{"compound": "HfZrCu", "space_group": "P4/nmm", "method": "GGA-PBEsol", "minimum optical phonon frequency ω_min at the Γ point (imaginary modes negative) [cm-1]": 69.76, "basal-plane ρ_e-ph at 300 K [micro-ohm cm]": 25.34, "e-ph resistivity at 300 K (I ∥ c) [micro-ohm cm]": 35.58, "electron-phonon interaction constant lambda": 0.359, "electron MFP at 300 K [nm]": 6.764}
{"compound": "hexagonal Zr2Hf", "space_group": "P6/mmm, No. 191", "system": "-0.5% biaxial strain parallel to (0001)", "method": "GGA-PBEsol", "minimum optical phonon frequency ω_min at the Γ point (imaginary modes negative) [cm-1]": 87.43}
{"compound": "tetragonal HgCdBe2Se4", "space_group": "I-4, No. 82", "method": "MACE-MPA-0+D3(BJ) (machine-learned potential)", "minimum optical phonon frequency ω_min at the Γ point (imaginary modes negative) [cm-1]": 47.71}
{"compound": "tetragonal GaMn2Si", "space_group": "P4/mmm, No. 123", "method": "HSE06 hybrid DFT", "remark": "doubtful", "minimum optical phonon frequency ω_min at the Γ point (imaginary modes negative) [cm-1]": 83.44}
{"compound": "monoclinic RbCsGe2F6", "space_group": "Pm, No. 6", "method": "HSE06 hybrid DFT", "minimum optical phonon frequency ω_min at the Γ point (imaginary modes negative) [cm-1]": 36.72}
{"compound": "hexagonal Sn2InNi3", "space_group": "P6/mmm, No. 191", "method": "SevenNet-l3i5 (machine-learned potential)", "minimum optical phonon frequency ω_min at the Γ point (imaginary modes negative) [cm-1]": 39.56}
{"compound": "orthorhombic BaGeF4", "space_group": "Amm2, No. 38", "method": "SG4", "minimum optical phonon frequency ω_min at the Γ point (imaginary modes negative) [cm-1]": 69.88, "average high-frequency dielectric constant": 2.630, "zero-frequency electronic refractive index (directional average)": 1.622}
{"compound": "AuCu2SbS4", "space_group": "I-42m", "system": "+1% uniaxial strain along [001]", "method": "GGA-PBEsol", "minimum optical phonon frequency ω_min at the Γ point (imaginary modes negative) [cm-1]": 12.09}
{"compound": "orthorhombic AlGa2As3", "space_group": "Cmc21, No. 36", "method": "r2SCAN meta-GGA", "minimum optical phonon frequency ω_min at the Γ point (imaginary modes negative) [cm-1]": 65.04, "isotropic average of the lattice thermal conductivity tensor at 300 K [W/mK]": 32.81, "orientation-averaged phonon thermal conductivity at 300 K for isotopically pure material [W/mK]": 33.32}
{"compound": "rhombohedral AlIn2ScN4", "space_group": "R-3m, No. 166", "system": "8 GPa", "method": "PET-OMAD-S (machine-learned potential)", "minimum optical phonon frequency ω_min at the Γ point (imaginary modes negative) [cm-1]": 105.3, "isotropic average of the lattice thermal conductivity tensor at 300 K [W/mK]": 10.88, "κ_L perpendicular to c at 300 K [W/mK]": 11.83, "c-axis lattice thermal conductivity at 300 K [W/mK]": 9.003, "orientation-averaged phonon thermal conductivity at 300 K for isotopically pure material [W/mK]": 10.90}
{"compound": "AgNiZn2", "space_group": "P4/mmm", "method": "GGA-PBEsol", "minimum optical phonon frequency ω_min at the Γ point (imaginary modes negative) [cm-1]": 113.5, "basal-plane ρ_e-ph at 300 K [micro-ohm cm]": 8.151, "e-ph resistivity at 300 K (I ∥ c) [micro-ohm cm]": 6.339, "electron-phonon interaction constant lambda": 0.301, "electron MFP at 300 K [nm]": 12.29}
{"compound": "hexagonal SnTi4CdC2", "space_group": "P-6m2, No. 187", "method": "PET-OMat-S (machine-learned potential)", "minimum optical phonon frequency ω_min at the Γ point (imaginary modes negative) [cm-1]": 60.16}
{"compound": "RhNi3", "space_group": "I4/mmm", "method": "PET-OMat-S (machine-learned potential)", "minimum optical phonon frequency ω_min at the Γ point (imaginary modes negative) [cm-1]": 172.5}
{"compound": "Ti2AlN", "space_group": "P63/mmc", "system": "+1% biaxial strain in the (0001) plane, other dimensions held", "method": "CHGNet 0.3.0 (machine-learned potential)", "minimum optical phonon frequency ω_min at the Γ point (imaginary modes negative) [cm-1]": 45.78}
{"compound": "rhombohedral Hg2SeTe", "space_group": "R3m, No. 160", "method": "SG4", "minimum optical phonon frequency ω_min at the Γ point (imaginary modes negative) [cm-1]": 17.95}
{"compound": "cubic AgCa2Si", "space_group": "Fm-3m, No. 225", "method": "PET-OMAD-S (machine-learned potential)", "minimum optical phonon frequency ω_min at the Γ point (imaginary modes negative) [cm-1]": 79.43}
{"compound": "trigonal Ag2PtPd3S6", "space_group": "P-3m1, No. 164", "system": "16 GPa", "method": "PET-OMat-S (machine-learned potential)", "minimum optical phonon frequency ω_min at the Γ point (imaginary modes negative) [cm-1]": 82.04}
{"compound": "tetragonal AuCoBa2N", "space_group": "P4/mmm, No. 123", "system": "3 GPa", "method": "r2SCAN meta-GGA", "minimum optical phonon frequency ω_min at the Γ point (imaginary modes negative) [cm-1]": 34.64}
{"compound": "monoclinic CdK2SiS3Te", "space_group": "Cm, No. 8", "method": "GGA-PBEsol", "minimum optical phonon frequency ω_min at the Γ point (imaginary modes negative) [cm-1]": 41.95, "average high-frequency dielectric constant": 4.878, "zero-frequency electronic refractive index (directional average)": 2.209}
{"compound": "tetragonal Ga3B2As5", "space_group": "I-4m2, No. 119", "method": "r2SCAN meta-GGA", "minimum optical phonon frequency ω_min at the Γ point (imaginary modes negative) [cm-1]": 66.40, "isotropic average of the lattice thermal conductivity tensor at 300 K [W/mK]": 26.74, "κ_L perpendicular to c at 300 K [W/mK]": 31.51, "orientation-averaged phonon thermal conductivity at 300 K for isotopically pure material [W/mK]": 27.74}
{"compound": "orthorhombic SnCu2GeO6", "space_group": "Pmm2, No. 25", "method": "r2SCAN+D3(BJ)", "remark": "not the ground state", "minimum optical phonon frequency ω_min at the Γ point (imaginary modes negative) [cm-1]": -31.37}
{"compound": "monoclinic PdTe5", "space_group": "P2/m, No. 10", "system": "strained +5.4% in shear between [100] and [010]", "method": "PET-OMAD-S (machine-learned potential)", "minimum optical phonon frequency ω_min at the Γ point (imaginary modes negative) [cm-1]": 58.23}
{"compound": "monoclinic In2BiSbTe6", "space_group": "Cm, No. 8", "system": "strained +2.25% in shear between [100] and [010]", "method": "r2SCAN+D3(BJ)", "minimum optical phonon frequency ω_min at the Γ point (imaginary modes negative) [cm-1]": 35.80}
{"compound": "hexagonal AlRbPH", "space_group": "P63mc, No. 186", "system": "ε_biax = +3% in the (0001) plane, all other strains zero", "method": "HSE06 hybrid DFT", "minimum optical phonon frequency ω_min at the Γ point (imaginary modes negative) [cm-1]": 57.16}